Calculated properties

HSE06 ΔSCF on r2SCAN geometries run on amorphous ternary oxide containing indium and gallium in a mole ratio of 1 to 5, Ga atom (neighbours O at 1.86, 1.91, 2.06 and 2.12 Å; H at 1.58 Å; nearest metal Ga at 3.17 Å; 1.58 Å from the defect) at an O vacancy holding one H (charge -1; as H on metal; the missing O was bonded to 3 Ga; nearest metals Ga at 1.6 Å, Ga at 1.8 Å, Ga at 2.5 Å, Ga at 3.4 Å and Ga at 3.6 Å) (remark: not checked against measurements; a learned potential made the glass; metals trap two of the electrons, and in HSE06 such forms are almost never as stable as charge +1; without the cell's charged background, about 0.2 eV higher per unit of positive charge) finished: Ga 2p core-level binding energy shift relative to the Ga average in the defect-free film = 0.09 eV
HSE06 ΔSCF on r2SCAN geometries run on amorphous In-Ga-Zn oxide (In:Ga:Zn = 2:3:1), Ga atom (with a share of the trapped electrons; neighbours O at 1.87, 1.87 and 1.88 Å; nearest metal Ga at 2.44 Å; 1.56 Å from the defect) at an O vacancy (charge 0; the missing O was bonded to 2 Ga and 1 Zn; nearest metals Ga at 1.6 Å, Ga at 1.7 Å, Zn at 2.7 Å, Ga at 3.4 Å and Zn at 3.5 Å) (remark: not checked against measurements; a learned potential made the glass) finished: Ga 2p core-level binding energy shift relative to the Ga average in the defect-free film = -0.25 eV
HSE06 ΔSCF on r2SCAN geometries run on amorphous ternary oxide containing gallium and zinc in a mole ratio of 5 to 1, Ga atom (with a share of the trapped electrons; neighbours O at 1.86, 1.90 and 1.91 Å; nearest metal Ga at 2.61 Å; 3.68 Å from the defect) at interstitial H (charge -1; as a hydroxyl; nearest metals Ga at 2.4 Å, Ga at 2.6 Å, Zn at 2.7 Å, Ga at 3.0 Å and Ga at 3.2 Å) (remark: not checked against measurements; a learned potential made the glass; metals trap two of the electrons; includes a lasting rearrangement of the glass; without the cell's charged background, about 0.2 eV higher per unit of positive charge) finished: Ga 2p core-level binding energy shift relative to the Ga average in the defect-free film = -0.44 eV